gas-phase dissociative electron attachment e⁻ + Ti(NH2)3(NMe2) → Ti(NH2)2(NMe2)⁻ + NH2 | B2GP-PLYP-D3(BJ)//ωB97X-D3(BJ) (remark: not checked against measurements; a ground state's spin is unsure) | thermodynamic threshold energy at 0 K: 4.01 eV
reaction GaCl3(PH3)(g) + e⁻ → GaCl2(PH3)⁺(g) + Cl⁻(g) + e⁻ | ωB97M-V//ωB97X-D3(BJ) (remark: not checked against measurements) | thermodynamic threshold energy at 0 K: 7.47 eV
reaction AlH2(AsH3)(g) + e⁻ → AlH(AsH3)⁺(g) + H⁻(g) + e⁻ | B2GP-PLYP-D3(BJ)//ωB97X-D3(BJ) (remark: not checked against measurements) | thermodynamic threshold energy at 0 K: 8.68 eV
reaction MoF2Cl2(g) + e⁻ → MoF2Cl(g) + Cl⁻(g) | B2GP-PLYP-D3(BJ)//ωB97X-D3(BJ) (remark: not checked against measurements) | thermodynamic threshold energy at 0 K: -0.15 eV
gas-phase dissociative ionization e⁻ + tBuCOOH → (CH3)2CC(O)OH + CH3⁺ + 2 e⁻, parent molecule: pivalic acid | B2GP-PLYP-D3(BJ)//ωB97X-D3(BJ) (remark: this method's mean absolute error is over its lab check's limit) | thermodynamic threshold energy at 0 K: 13.01 eV
gas-phase ion-pair formation e⁻ + Nb(OEt)2 → Nb(OEt)⁺ + OEt⁻ + e⁻ | B2GP-PLYP-D3(BJ)//ωB97X-D3(BJ) (remark: not checked against measurements) | thermodynamic threshold energy at 0 K: 9.61 eV
gas-phase DI channel e⁻ + ReBr2 → 2e⁻ + ReBr⁺ + Br | ωB97M-V//ωB97X-D3(BJ) (remark: not checked against measurements) | thermodynamic threshold energy at 0 K: 11.65 eV
gas-phase electron-impact dissociative ionization SnF(OH)3 + e⁻ → F⁺ + Sn(OH)3 + 2e⁻ | r²SCAN-D4//ωB97X-D3(BJ) (remark: not checked against measurements) | thermodynamic threshold energy at 0 K: 22.23 eV
reaction MoO2Cl2(OH2)(g) + e⁻ → MoOCl2(OH2)(g) + O⁻(g) | B2GP-PLYP-D3(BJ)//ωB97X-D3(BJ) (remark: not checked against measurements) | thermodynamic threshold energy at 0 K: 4.64 eV
reaction CH2Br2(g) + e⁻ → CH2Br(g) + Br⁻(g) | CCSD(T)//ωB97X-D3(BJ) (remark: not checked against measurements) | thermodynamic threshold energy at 0 K: -0.55 eV
gas-phase dissociative electron attachment e⁻ + Ir(allyl)(CO)3 → Ir(CO)3⁻ + allyl | B2GP-PLYP-D3(BJ)//ωB97X-D3(BJ) (remark: not checked against measurements) | thermodynamic threshold energy at 0 K: 0.28 eV
the gas-phase ion-pair formation e⁻ + ZnMe(OSiH3) → Zn(OSiH3)⁻ + CH3⁺ + e⁻ | PBE0-D3(BJ)//ωB97X-D3(BJ) (remark: not checked against measurements) | thermodynamic threshold energy at 0 K: 11.14 eV